Simulation summary

Calculations on the reaction H* + H* → H2(g) (recombinative desorption) at two neighbouring rebonded atoms at a step's foot (Ge-H and Ge-H) on hydrogen-passivated silicon (001) 2×1 surface having SB steps with rebonded edge atoms (4.73 nm² surface cell) with transition-state theory on rev-vdW-DF2//r2SCAN+rVV10 (remark: r2SCAN+rVV10 missed its lab check on barriers) yield a log10[k(400 °C)/s⁻¹] of 4.6, a log10[k(600 °C)/s⁻¹] of 6.9, a log10[k(800 °C)/s⁻¹] of 8.3 and a log10[k(1000 °C)/s⁻¹] of 9.3. With transition-state theory on HSE06-D3(BJ)//r2SCAN+rVV10, we obtain for the etch step (*NH)(*O)2SiF + HF(g) + H2O(g) → (*NH)(*O)SiF2 + *OH + H2O(g) (HF breaking the Si-O back bond, with H2O as the proton's relay; NH in place of one of the site's O neighbours) on α-cristobalite SiO2(101) with 4.9 single silanols per nm² (1.63 nm² cell) (remark: r2SCAN+rVV10 missed its lab check on barriers; the products lie above the transition state) a log₁₀ of the surface reaction rate constant k (s⁻¹) from the adsorbed state at 25 °C of -10.2, a log₁₀ of the surface reaction rate constant k (s⁻¹) from the adsorbed state at 250 °C of -0.9 and a log₁₀ of the surface reaction rate constant k (s⁻¹) from the adsorbed state at 600 °C of 4.0. Calculations on the etch step (*Si)3SiCl + H2O(g) + H2O(g) → (*Si)3Si(OH) + HCl(g) + H2O(g) (H2O replacing Cl, with a second H2O as the proton's relay) on Si(111) with every top Si atom bearing a single Cl (1.15 nm² surface cell) with transition-state theory on r2SCAN+rVV10 (remark: this method missed its lab check on barriers) yield a log10 k (k in s⁻¹) at 25 °C, starting from the adsorbed state of -5.0, a log10 k (k in s⁻¹) at 250 °C, starting from the adsorbed state of 1.4 and a log10 k (k in s⁻¹) at 600 °C, starting from the adsorbed state of 4.7.